Simulation summary

r2SCAN predicts that GaN(000-1) contacted by HfRh3 has an interfacial energy γ of 0.64 J/m^2.